V_Si near the interface of Si0.5Ge0.5 grown pseudomorphically on Si(001), distance into Si0.5Ge0.5 from interface 1: 0.7 Å, first coordination shell of 2 Ge and 2 Si / HSE (remark: one site in one model; this method missed its lab check) / thermodynamic charge-state transition energy (0/-1) from the valence band top of Si0.5Ge0.5 0.27 eV / conduction band minimum of Si0.5Ge0.5 minus the (0/-1) charge transition level 0.46 eV / ε(0/-1) − E_VBM, Si 0.79 eV / (0/-1) charge transition level below the CBM of Si 0.34 eV / thermodynamic charge-state transition energy (-1/-2) from the valence band top of Si0.5Ge0.5 0.55 eV / conduction band minimum of Si0.5Ge0.5 minus the (-1/-2) charge transition level 0.19 eV
an O vacancy near the interface of HfO2/SiO2 on Si0.5Ge0.5(001) strained to Si, 0.1 Å into the amorphous SiO2 from interface 1, the upper (001) face of Si0.5Ge0.5 against SiO2, at a site bonded to 2 Si / TASK (remark: one site in one model; one charge is only metastable; the same calculation in HSE06 missed its lab check) / thermodynamic charge-state transition energy (0/-1) from the valence band top of Si0.5Ge0.5 3.15 eV
V_O near the interface of SiO2 on Si0.5Ge0.5(001), Si0.5Ge0.5 lattice-matched in plane to Si, at a depth of 2.1 Å in amorphous SiO2 from interface 2, 2-fold coordinated by Si / HISS (remark: one site in one model; one charge is only metastable; the defect moves or rebonds away from this site; the same calculation in HSE06 missed its lab check) / thermodynamic charge-state transition energy (+2/+1) from the valence band top of Si0.5Ge0.5 -0.56 eV / thermodynamic charge-state transition energy (+2/0) from the valence band top of Si0.5Ge0.5 -0.95 eV / thermodynamic charge-state transition energy (+1/0) from the valence band top of Si0.5Ge0.5 -1.34 eV